Computed values

P substituted at Ni sites of the NiAl(110)/wurtzite AlN(000-1) coincidence interface, N-terminated on the AlN side (substituting for Ni 2.8 Å from the interface plane, one solute atom per 0.93 nm², matched at 8:11 surface cells, rotated by 12.4°, AlN strained by 3.7% and -2.7%) was studied in r²SCAN (remark: not checked against measurements; an idealized interface, with no sites tried inside the AlN), where its ΔE_seg from a substitutional site in bulk NiAl (negative = attractive) equals -2.05 eV. substitutional Sn on the Al site at the Σ3 (111)[1-10] symmetric tilt grain boundary of CsCl-type NiAl (substitutional at the most compressed Al site, one solute per 0.57 nm²) was studied in r²SCAN (remark: not checked against measurements), where its ΔE_seg from a substitutional site in bulk NiAl (negative = attractive) equals -0.04 eV.